Computed values

Q: What does r2SCAN give for Mg$_{14}$AgAl (P4/mmm)?
A: The Ag 4d PDOS per atom integrated over occupied states is 9.9, the E$_{F}$-referenced center of mass of the occupied Ag 4d partial DOS is -5.23 eV, the Al 3p PDOS per atom integrated over occupied states is 3.6 and the E$_{F}$-referenced center of mass of the occupied Al 3p partial DOS is -2.59 eV.

Task: estimate the r2SCAN result for SmTiO$_{3}$Cl (C2/m).
Answer: Sm 5d PDOS per atom integrated over occupied states 1.2, mean energy of the filled samarium 5d states measured from the valence band edge -2.26 eV, Ti 3d PDOS per atom integrated over occupied states 1.9, mean energy of the filled titanium 3d states measured from the valence band edge -2.62 eV, O 2p PDOS per atom integrated over occupied states 4.9 and mean energy of the filled oxygen 2p states measured from the valence band edge -1.71 eV

Q: What does r2SCAN give for Y$_{3}$Ni$_{4}$Si$_{4}$ (Immm)?
A: The Y 4d PDOS per atom integrated over occupied states is 2.1, the E$_{F}$-referenced center of mass of the occupied Y 4d partial DOS is -2.61 eV, the Ni 3d PDOS per atom integrated over occupied states is 8.9, the E$_{F}$-referenced center of mass of the occupied Ni 3d partial DOS is -2.16 eV, the Si 3p PDOS per atom integrated over occupied states is 3.1 and the E$_{F}$-referenced center of mass of the occupied Si 3p partial DOS is -3.16 eV.

Task: estimate the r2SCAN result for Bi2Mo3O10(TeO3)2 (C2/c).
Answer: Te 5s PDOS per atom integrated over occupied states 1.4, mean energy of the filled tellurium 5s states measured from the valence band edge -8.04 eV, Te 5p PDOS per atom integrated over occupied states 1.8, mean energy of the filled tellurium 5p states measured from the valence band edge -4.16 eV, O 2p PDOS per atom integrated over occupied states 4.8 and mean energy of the filled oxygen 2p states measured from the valence band edge -2.64 eV